Calculated properties

Crystal; Space group; Method; Calculated Eg^dir − Eg (optimally tuned hybrid) [eV]
TiGeO4; Cmmm; an optimally tuned hybrid (PBE-based, with a spin-orbit correction); 0.00
BaGe2P2; P42mc, No. 105; an optimally tuned hybrid (PBE-based, with a spin-orbit correction); 0.09